RbScO2, film with its surfaces parallel to the (110) planes, slab thickness of about 10 Å, indexed in the ordered cell, Rb atoms nearest the surface replaced with Na; HISS; calculated E_gap 4.8 eV
monoclinic Ba2RuO2Se2(010) slab in C2/m, film 8.0 angstroms in thickness; DFT-HSE06; net spin moment 0.3 μB/atom
monoclinic Mg3RhZn8 in Cm, neutral vacancy on the zinc sublattice (site 2 of 4), 36 atoms per supercell; DFT-r2SCAN; average outward displacement of the defect's nearest neighbors -0.072 Å; displacement d_max of the most displaced host atom 0.093 Å
rhombohedral ordered AlP0.6As0.2Sb0.2(11-20) slab in R3m, film 4.0 angstroms in thickness; DFT-HSE06; VBM depth below vacuum 6.1 eV
W2SeTe3, As substituting for Te (site 1 of 3) in a sheet, 1 in 18; r2SCAN+rVV10 (remark: doubtful: it includes the strain energy of another functional's geometry); substitutional energy 0.9 eV
monoclinic AgHgPS4 in Pc, neutral vacancy on the phosphorus sublattice, 28-atom simulation cell, with respect to the elemental phases; DFT-PBEsol; E_f 3.2 eV
rhombohedral La3Ir2 in R-3, barium dopant on a lanthanum site (14-fold site), 1/18 substitution; r2SCAN+SOC; density of states N(E) averaged over approximately EF ± 0.4 eV 0.726 states/eV per atom
Pd3Te2 in Cmcm, Pt substituting for Pd (9-fold site), 5.56% Pt; AM05; density of states N(E) averaged over approximately EF ± 0.4 eV 0.556 states/eV per atom
orthorhombic Li2O in Pnma, rubidium dopant on a lithium site (3-fold site), 1/32 substitution; DFT-PBEsol (remark: doubtful: the cell isn't fully relaxed); substitutional energy 3.7 eV
MgCd2Cl6, atomically thin sheet; MS1; VBM depth below vacuum 8.2 eV
monoclinic Zr2TiSnTe8 in P2/m, selenium dopant on a tellurium site (next to 1 Sn, 1 Ti and 1 Zr), 1/16 substitution; HSE06+D3(BJ); substitutional energy -0.6 eV
monoclinic MgZrNb2O8 in C2, neutral antisite magnesium on the niobium sublattice (site 2 of 2), 24 atoms per supercell; DFT-PBEsol; total magnetic moment per cell 3 Bohr magnetons; max. atomic spin moment ms 0.573 Bohr magnetons
orthorhombic La2Rh4AgAs3 in C222; DFT-HSE06; density of states N(E) averaged over approximately EF ± 0.4 eV 0.340 states/eV per atom
hexagonal Cd2ZnS3(10-10) slab in P63mc, film 6.9 angstroms in thickness; DFT-HSE06; average nearest-neighbor distance 2.387 Å; extent of the slab's atomic coordinates along the surface normal 5.446 Å; minimum distance between any two atoms 2.228 Å
orthorhombic Mn2Fe3Ga3 in Pmmm, neutral vacancy on the iron sublattice (site 2 of 3), 32 atoms per supercell; DFT-PBEsol; density of states N(E) averaged over approximately EF ± 0.4 eV 0.734 states/eV per atom; spin polarisation in the vicinity of the Fermi level -30.44 %; max. atomic spin moment ms 2.542 Bohr magnetons
tetragonal Ni7GaAs2(100) slab in I4/mmm, film 3.6 angstroms in thickness; DFT-PBEsol (remark: doubtful: the cells may differ in a second way, such as a distortion that only some of them made, so their differences needn't come from the stated change); density of states N(E) averaged over approximately EF ± 0.2 eV 1.014 states/eV per atom
cubic TaWCr4 in F-43m, neutral vacancy on the tantalum sublattice, 24-atom simulation cell, with respect to the elemental phases; r2SCAN+rVV10; E_f 4.2 eV
orthorhombic ordered Mg0.5Cd0.25Hg0.25Te in Amm2; DFT-r2SCAN; lattice constant a 4.622 Å; cell length b 9.239 Å; cell parameter along the c axis 12.95 Å
cubic WO3, gallium dopant on a tungsten site, 1/8 substitution; r2SCAN+rVV10 (remark: doubtful); total magnetic moment per cell 3 Bohr magnetons; max. atomic spin moment ms 0.301 Bohr magnetons
rhombohedral Ni3C in R-3c, sulfur dopant on a carbon site, 1/8 substitution; DFT-r2SCAN; density of states N(E) averaged over approximately EF ± 0.4 eV 0.579 states/eV per atom
hexagonal MgYTl(10-10) slab in P-62m, film 6.5 angstroms in thickness; DFT-PBEsol; WF 3.3 eV
monoclinic FeB2O4 in C2/c; LC-ωPBE (remark: not the ground state); calculated widest gap in the density of states around EF 9.559 eV; calculated gap between the highest occupied and lowest unoccupied levels 9.559 eV; max. atomic spin moment ms 3.602 Bohr magnetons
cubic TiTaCr4 in F-43m, hafnium dopant on a titanium site, 1/4 substitution; r2SCAN+SOC; density of states N(E) averaged over approximately EF ± 0.4 eV 0.680 states/eV per atom
tetragonal Cs2TeCl4Br2 in I4/mmm, neutral vacancy on the chlorine sublattice, 36-atom simulation cell, with respect to the elemental phases; DFT-HSE06 (remark: doubtful: it includes the strain energy of another functional's geometry); E_f 1.7 eV